First-principles data

Within PBEsol, antipolar orthorhombic (Pbca) ZrO2 with Nd on 6.25% of the cation sites and compensating vacancies on 1.56% of the O sites (stress-free, one quasi-random Zr30Nd2O63 cell) (remark: not checked against measurements) is found to have a relative energy with respect to the ferroelectric Pca2_1 phase of -5.1 meV per formula unit. Within PBEsol ΔSCF on r2SCAN+rVV10 geometries, a C atom (in CH3O; bonded to 3 H and O) of reacted MeOH (split into CH3O (on Ta) and H (on Ta)) on clean Ta(110) (adsorbed at a surface density of 0.81 × 10¹⁴ per cm²) (remark: other products may be lower) is found to have a BE(C 1s) relative to the Fermi edge with single-line experimental calibration of 286.22 eV. The etch step HBr(g) → Br (on 1 Ni) + H (on 1 O) (HBr splitting its H-Br bond, starting over Ni and O) on clean NiO(100) (surface area of 1.38 nm² per cell) was studied in rev-vdW-DF2//r2SCAN+rVV10 (remark: not checked against measurements; no Hubbard U), where its energy change from the separated reactants to the product equals -1.27 eV. Within PBEsol, Mn migration by the interstitial mechanism in zinc-blende GaAs (space group F-43m) (path: the lowest for long-range travel, charge +2) is found to have a migration energy barrier of 0.67 eV. The reaction [C4H9S]* + Hf(NMe2)4 → NMe2* + [C4H9S]Hf(NMe2)3 (Hf(NMe2)4 = tetrakis(dimethylamido)hafnium) at a full inhibitor layer of butanethiol (bound by BuSH + OH* → C4H9S* + H2O; 3.3 per nm²), less one molecule per cell, on a-HfO2 slab with 6.7 surface OH per nm² (A = 1.19 nm² per cell) was studied in ωB97M-V//r2SCAN+rVV10 (remark: not checked against measurements; from a constrained structure, not a true saddle; one patch of a glass that a learned potential made; the products lie above the transition state; the top may be a constrained point on the way into the layer), where its ΔE‡ relative to the separated reactants equals -0.48 eV. the CuAl (001) surface (space group C2/m, No. 12) (outer planes as cut: Cu/Cu/Al/Al at depths of 0.0/0.1/1.3/1.5 Å, axes: 12.1 × 4.1 × 6.9 Å) was studied in r2SCAN+rVV10//rev-vdW-DF2 (remark: not checked against measurements), where its E_vac − EF equals 4.5 eV. a single In interstitial in silicon-rich amorphous SiN:H with 13% H content (mean of per-cell minimum-energy sites) was studied in HSE06 on r2SCAN geometries (remark: not checked against measurements; the glass is a bond-switching model; charge or spin leaves the guest in some cells), where its (0/1+) level relative to the valence band maximum equals 2.29 eV. Si substituting for Co at the Σ11 (113)[1-10] symmetric tilt grain boundary in fluorite CoSi2 (1.07 solute atoms per nm²) was studied in LAK + Landauer transport (remark: the same calculation in r2SCAN missed its lab check on pure metals' clean boundaries; the solute hardly binds there; the solute's site lies off the boundary plane; may not be converged), where its added area-specific resistance vs. the undoped boundary equals 0.020 fΩ m², its area-specific resistance equals 2.08 fΩ m², its mean reflection coefficient for electrons equals 62.3 % and its conductance per area from the Landauer formula equals 0.2993 ×10¹⁵ S/m². An O atom (of a hydroxyl; neighbours Zn at 1.95 Å (which has 4 O), In at 2.11 Å (6 O), In at 2.41 Å (6 O); H at 0.979 Å; 0.98 Å from the defect) at interstitial H (charge +1; as a hydroxyl; nearest metals Zn at 2.3 Å, Zn at 2.5 Å, In at 2.5 Å, In at 2.6 Å and In at 2.8 Å) in InGaZnO4 (amorphous) was studied in r2SCAN (remark: not checked against measurements; a learned potential made the glass; without the cell's charged background, about 0.2 eV higher per unit of positive charge; with the core hole its sign may differ), where its O 1s binding energy shift without final-state effects, relative to the O average in the defect-free film equals 0.40 eV and its initial-state chemical shift of the O 1s XPS binding energy from the same atom's defect-free value equals 0.79 eV. Within rev-vdW-DF2, AlH2Cl/Al3Ti(110) (Al-terminated) (remark: this method missed its lab check on binding energies) is found to have an adsorption Gibbs free energy ΔG_ads(T, p) at T = 200 °C and p = 10 Pa, harmonic approximation of -0.60 eV, an adsorption Gibbs free energy ΔG_ads(T, p) at T = 300 °C and p = 10 Pa, harmonic approximation of -0.34 eV and an adsorption Gibbs free energy ΔG_ads(T, p) at T = 400 °C and p = 10 Pa, harmonic approximation of -0.09 eV. a pair of neutral As and Ru atoms in vacuum (lowest electronic state found, positive when Ru carries the partial positive charge) was studied in scalar-relativistic r2SCAN, where its dipole moment at a separation of 0.3 Å equals -3.27 D, its dipole moment at a separation of 0.35 Å equals -0.71 D, its dipole moment at a separation of 0.4 Å equals -0.31 D, its dipole moment at a separation of 0.45 Å equals 1.56 D, its dipole moment at a separation of 0.5 Å equals -1.26 D and its dipole moment at a separation of 0.6 Å equals -2.42 D. Within r2SCAN on HSE06 geometries, Mg substituting for Hf in ordered Hf0.5Zr0.5O2 (space group Pc, No. 7) (polar orthorhombic phase, Hf and Zr in alternate (001) planes, charge -1, spin 1/2, about C1 symmetry, nucleus: Zr with 7 O at 2.01 to 2.28 Å, 2.28 Å from the atom with the most spin) is found to have a ⁹¹Zr quadrupole coupling constant CQ of -33.6 MHz and a site spin magnetisation (Voronoi-cell integration) of -0.011 electrons. The reaction O-H* + MoCl5 → O-MoCl4* + HCl at a full inhibitor layer of CF3C2H4SH (bound by CF3C2H4SH + OH* → C3H4SF3* + H2O; 2.7 per nm²) on a-Al2O3 slab with 7.2 surface OH per nm² (A = 1.11 nm² per cell) was studied in HSE06-D3(BJ)//r2SCAN+rVV10 (remark: not checked against measurements; one patch of a glass that a learned potential made; other bonds change too; the slab has a lower form), where its ΔE_rxn (separated reactants → separated products) equals -0.68 eV. Ir(CH2CHCH2)* → Ir* + CH2CHCH2* on the Si-terminated IrSi(011) surface (b < a < c) was studied in harmonic transition-state theory on rev-vdW-DF2 (remark: this method missed its lab check on barriers; the surface itself rearranges; the barrier may be far too high, as the path may not begin at the reactant's lowest pose), where its log₁₀ of the forward rate constant kf (s⁻¹) at 200 °C equals -3.7, its log₁₀ of the forward rate constant kf (s⁻¹) at 300 °C equals -0.7, its log₁₀ of the forward rate constant kf (s⁻¹) at 400 °C equals 1.3 and its log10 of the reverse rate coefficient in s⁻¹ per surface site at 300 °C, for unit coverages of the reacting species equals 6.4. an Cu adatom at a close-packed step on Cu(100) with Ta at alternate step-edge sites was studied in RPBE (remark: the same calculation in r2SCAN+rVV10 missed its lab check on barriers; the added element's arrangement is assumed), where its upper-terrace diffusion barrier (hopping) equals 0.557 eV, its activation energy for adatom hopping along the foot of the step equals 0.131 eV, its activation energy for hopping down over the step edge, starting at the upper edge equals 0.469 eV, its ES barrier for descent by hopping, E_saddle(step) − E_saddle(terrace) equals -0.406 eV, its energy barrier for an adatom at the upper step edge to descend by exchange with a step-edge atom equals 0.144 eV and its Ehrlich–Schwoebel barrier for exchange (step-descent saddle energy minus terrace saddle energy) equals -0.731 eV. Within optB88-vdW//rev-vdW-DF2, CF3C(O)CC(CF3)O adsorbed on Rh(111) (remark: the same calculation in rev-vdW-DF2 missed its lab check) is found to have an E_f (vs. H2O(g), CH4(g), HF(g), H2(g)) of 8.67 eV. N on O's site in α-quartz GeO2 (space group P3121) (charge -1) was studied in r2SCAN (remark: such values missed their lab check), where its Ge 2p ΔBE (initial state, defective minus perfect crystal, 2-atom average at 1.8 Å from the defect center) equals -1.47 eV, its initial-state O 1s BE shift vs. pristine bulk (one atom, 2.8 Å from defect center) equals -0.99 eV, its initial-state O 1s ΔBE referenced to the defect-free host (1 atom, distance to defect center 2.9 Å, algebraic minimum over 2 nonequivalent sites at that distance) equals -0.99 eV, its initial-state ΔEB(O 1s) w.r.t. perfect crystal (one atom at r = 2.9 Å from defect center, higher-valued of 2 site types at this r) equals -0.65 eV, its mean O 1s BE shift vs. defect-free bulk in the initial-state approximation (3 atoms 3.0 Å from the defect centre, lower-valued of 2 groups at this distance) equals -1.00 eV and its initial-state ΔEB(O 1s) w.r.t. perfect crystal (one atom at r = 3.0 Å from defect center, higher-valued of 2 site types at this r) equals -0.65 eV. Within r2SCAN+rVV10, polar orthorhombic (Pca21) Hf0.5Zr0.5O2 with uncompensated vacancies on 3.12% of the O sites ((001) film at 0% biaxial strain, one quasi-random Hf16Zr16O62 cell) is found to have an average Bader charge of Hf of 2.71 e, an average Bader charge of Zr of 2.55 e and an average Bader charge of O of -1.36 e. Within scalar-relativistic Hartree-Fock, a pair of neutral V and Se atoms in vacuum (lowest-energy state found, with respect to the isolated atoms) (remark: not checked against measurements) is found to have a pair interaction energy at an interatomic distance of 0.25 Å of 8365.7 eV, a pair interaction energy at an interatomic distance of 0.3 Å of 5454.7 eV, a pair interaction energy at an interatomic distance of 0.35 Å of 3772.5 eV, a pair interaction energy at an interatomic distance of 0.4 Å of 2618.1 eV, a pair interaction energy at an interatomic distance of 0.45 Å of 1821.6 eV and a pair interaction energy at an interatomic distance of 0.5 Å of 1305.6 eV. Within HSE06 (relaxed in HSE06), one added water molecule (whole or as two hydroxyls) in amorphous In-Ga oxide (In:Ga = 1:1) (Fermi level at the conduction band minimum, against water vapour) (remark: a learned potential made the glass; not checked against measurements, and a related check on crystals missed; without dispersion) is found to have a standard deviation over sites beside voids of the formation energy (charge 0, as two hydroxyls) of 0.23 eV and a standard deviation over sites beside voids of the formation energy (charge 0, as a whole molecule) of 0.29 eV. the polar Pca2₁ phase of ZrO2 with 6.25 cat.% La and 6.25 cat.% Ta (no applied stress, one SQS realization with cell contents Zr28La2Ta2O64) was studied in r2SCAN, where its ⟨ε^S⟩, static relative permittivity equals 28.0, its εaa(0) at fixed strain, a being the long axis equals 23.2, its constant-strain static dielectric constant, b-axis component equals 30.6 and its low-frequency dielectric constant along [001], the polar axis, at constant strain equals 30.1. Within ωB97M-V//ωB97X-D3(BJ), the gas-phase dissociative electron attachment e⁻ + TeOCl2 → TeOCl + Cl⁻ (remark: not checked against measurements) is found to have a thermodynamic threshold energy at 0 K of -1.00 eV. Within ωB97X-D3(BJ), gaseous benzotriazole⁺ (doublet, cation of: benzotriazole) is found to have a shortest N–N bond distance of 1.245 Å and a longest N–N bond distance of 1.424 Å. Within HSE06, F on C's site next to a vacancy of Si in 4H-SiC (space group P63mc) (in its lowest form at each charge) (remark: not checked against measurements) is found to have a ΔEf (q = +1, EF = E_VBM) at a hydrostatic volume change ΔV/V0 = -1.5% of 60 meV, a ΔEf (q = +1, EF = E_VBM) at a hydrostatic volume change ΔV/V0 = +1.5% of -75 meV, a change in defect formation energy at -2% biaxial strain in the (001) plane for charge state +1, with the Fermi level at the VBM of 133 meV, a change in defect formation energy at +2% biaxial strain in the (001) plane for charge state +1, with the Fermi level at the VBM of -110 meV, a change in defect formation energy at -1% strain under uniaxial stress along [100] for charge state +1, most favorable orientation, Fermi level at the VBM of 43 meV and a change in defect formation energy at +1% strain under uniaxial stress along [100] for charge state +1, most favorable orientation, Fermi level at the VBM of -16 meV.